Pt₄NiCu₁₁ (Fmmm), Au-for-Cu substitution (site 5 of 5), 1 of 22 replaced
functional: SevenNet-0 (machine-learned potential)
substitution energy: 0.1 eV

Ti₄Rh₃Co (P4/mmm), Zr-for-Ti substitution (13-fold site), 1 of 16 replaced
functional: r²SCAN+rVV10
remark: doubtful: it includes the strain energy of another functional's geometry
substitution energy: 0.5 eV

Fe₅NiB₆ (Amm2), Se-for-B substitution (site 1 of 4), 1 of 18 replaced
functional: MACE-MPA-0 (machine-learned potential)
remark: doubtful: it relaxed to a cell whose proportions differ from the given one's by over 8%
substitution energy: 3.8 eV

SrCuBi (P6₃/mmc), Co-for-Cu substitution, 1 of 8 replaced
functional: r²SCAN
remark: doubtful: the run may have ended in a false, metastable or unconverged electronic or spin state
substitution energy: 1.3 eV

CaZnAsCl, Te substituting for Cl in a sheet, 1 in 8
functional: HSE06
remark: doubtful: it includes the strain energy of another functional's geometry
substitution energy: 3.3 eV

Pb7S2Se3Te2 (P-1), I substituting for Se (site 1 of 2), 1 in 6
functional: r²SCAN
substitution energy: 0.6 eV

tetragonal zircon BiVO₄ (I4₁/amd), Al-for-vanadium substitution, 1 of 6 replaced
functional: BEEF-vdW
substitution energy: 3.6 eV

cubic BAs (F-43m), Sb substituting for B, 1 in 27
functional: PBEsol
substitution energy: 5.1 eV

Si₄C (Imm2), As-for-Si substitution (site 2 of 5), 1 of 40 replaced
functional: PET-OMAD-S (machine-learned potential)
substitution energy: 1.3 eV

Y₇Rh₃ (P6₃mc), Zr-for-Y substitution (site 1 of 3), 1 of 28 replaced
functional: r²SCAN
substitution energy: 0.3 eV

ordered Ta₀.₅Nb₀.₅MoS₄ (Pmm2), Fe-for-Nb substitution, 1 of 4 replaced
functional: HSE06+D3(BJ)
substitution energy: 2.5 eV

γ′-Ni3Al (Pm-3m), Mg substituting for Ni, 1 in 24
functional: BEEF-vdW
substitution energy: 0.5 eV

Mg₆In₂N (P4/mmm), Al-for-In substitution, 1 of 8 replaced
functional: PBEsol
substitution energy: 0.5 eV

Ca₂AgCu₄As₃ (C222), Te-for-As substitution (4-fold site), 1 of 9 replaced
functional: r²SCAN
substitution energy: 0.1 eV

Ti₃Pt (Pm-3n), Mo-for-Ti substitution, 1 of 24 replaced
functional: OFR2
remark: doubtful: it includes the strain energy of another functional's geometry
substitution energy: 0.1 eV

PtB (R-3m), Cl-for-B substitution, 1 of 14 replaced
functional: HSE06
substitution energy: 4.5 eV

IrAgBi₂O₈ (P2/m), Te-for-Bi substitution, 1 of 4 replaced
functional: PBEsol
substitution energy: -0.1 eV

Pt2Ge (I4/mmm), Al substituting for Ge, 1 in 8
functional: r²SCAN
substitution energy: -1.4 eV

Pb₇S₂Te₅ (P-1), Ga-for-Pb substitution (next to 3 S and 3 Te), 1 of 14 replaced
functional: r²SCAN+rVV10+SOC
remark: doubtful: the cells may differ in a second way, such as a distortion that only some of them made, so their differences needn't come from the stated change
substitution energy: 0.6 eV

GeSb₄S₇ (P-3m1), Al-for-Ge substitution, 1 of 4 replaced
functional: rev-vdW-DF2
remark: doubtful
substitution energy: -1.1 eV

La₂PdAu₃Ge₄ (P-4m2), Al-for-Ge substitution (site 2 of 3), 1 of 16 replaced
functional: r²SCAN
substitution energy: -0.8 eV

cubic Laves phase TiCr₂, Sn-for-Ti substitution, 1 of 8 replaced
functional: PBEsol
substitution energy: 0.5 eV

Sc₄InN₃ (P6₃/mmc), Zr-for-Sc substitution (3-fold site), 1 of 24 replaced
functional: r²SCAN+rVV10
substitution energy: 0.5 eV

VHf₂TaC₄ (R-3m), Zr-for-Hf substitution, 1 of 8 replaced
functional: MS-PBEl
remark: doubtful: it includes the strain energy of another functional's geometry
substitution energy: 0.2 eV

BaCu₂Si (R-3m), Ni-for-Cu substitution, 1 of 16 replaced
functional: r²SCAN+rVV10
substitution energy: -0.3 eV

CuPS₃ (P4₂/mnm), Se-for-S substitution (2-fold site), 1 of 24 replaced
functional: HSE06
substitution energy: 0.3 eV

V2Se3 (Cm), Mn substituting for V (site 2 of 3), 1 in 12
functional: r²SCAN+rVV10
remark: doubtful: the cells may be in different spin or electronic states, so their differences needn't come from the stated change
substitution energy: -4.1 eV

ordered PbS₀.₅Se₀.₅ (Pm), N-for-S substitution (site 2 of 3), 1 of 6 replaced
functional: PBEsol
remark: doubtful
substitution energy: 3.4 eV

HfSnS4 (P3m1), Lu substituting for Hf (site 1 of 2), 1 in 6
functional: HSE06+D3(BJ)
remark: doubtful
substitution energy: 0.9 eV

HfPd9Sn2 (P4/mmm), Al substituting for Sn, 1 in 4
functional: HSE06
remark: doubtful: it includes the strain energy of another functional's geometry
substitution energy: -0.5 eV

MgPt2Ga (I4/mmm), Cd substituting for Mg, 1 in 8
functional: mBEEF
remark: doubtful: it includes the strain energy of another functional's geometry
substitution energy: 1.9 eV

CrTa₂NbC₄ (R3m), Sn-for-Nb substitution, 1 of 4 replaced
functional: r²SCAN
substitution energy: 5.7 eV